DFT results

ordered HfGe0.5Si0.5O4 (space group I-4), +1.2% (110) biaxial strain by GGA-PBEsol (remark: doubtful) → electron effective mass m* 1.16 m_e
Al1 Ga1 O3 (space group R3), +1.5% (0001) biaxial strain by GGA-PBE → electron effective mass m* 0.30 m_e